Simulation summary

As measured, MgMoO4 (C2/m) has a formation enthalpy of -1401.2 kJ/mol (298 K). Calculations on beta-MgMoO4 with DFT-LDA (remark: doubtful: it includes the strain energy of another functional's geometry) yield a ΔE_f of -2.62 eV/atom. Calculations on the (100) face of Sc4CNO2 (I4/mmm) (t_film = 11.2 Å) with DFT (PBEsol) yield a surface energy per unit area of 1.21 J/m^2. Calculations on the neutral point defect As_B in B2AsP (P-4m2) (32-atom supercell, elemental reference states) with PBEsol+D3 (remark: doubtful: it includes the strain energy of another functional's geometry) yield an energy of formation of 4.07 eV. With r2SCAN+SOC, we obtain for the (001) surface of CaIrGa4 (Pmma) (20.7 Å film) (remark: doubtful: it includes the strain energy of another functional's geometry) a surface energy per unit area of 1.06 J/m^2. Calculations on Ge substituting for Nb in A15 Nb3Sn (Pm-3n) (1 in 24) with PET-OMAD-S (machine-learned potential) yield a substitution energy of 0.25 eV. With r2SCAN meta-GGA, we obtain for CdZn3S3Se (P3m1) an a of 3.925 angstrom and a cell length c of 26.03 angstrom. With DFT-LDA, we obtain for La2Zn2Al3 (P21/m) a N(E) within ~0.4 eV of E_F of 0.623 states/eV per atom. With r2SCAN meta-GGA, we obtain for the (11-20) surface of YScSe2 (R3m) (7.6 Å film) a N(E) within ~0.2 eV of E_F of 0.636 states/eV per atom. With DFT (PBEsol), we obtain for the (110) face of Ta3W4Cr (P4/mmm) (t_film = 8.9 Å) (remark: doubtful) a N(E) within ~0.2 eV of E_F of 0.741 states/eV per atom. With DFT (PBEsol), we obtain for the (11-20) surface of BeHgZn2S4 (R3m) (3.8 Å film) an ionisation energy of 6.21 eV. Calculations on a neutral C-on-Al antisite (next to 6 Al and 6 Hf) in Hf3NbAl2C2 (P3m1) (32-atom cell, from the pure elements) with r2SCAN meta-GGA yield an energy of formation of 3.35 eV. With BEEF-vdW, we obtain for the (110) face of β-Ni2P2O7 (t_film = 9.9 Å) (remark: not the ground state) a theoretical energy gap of 0.74 eV.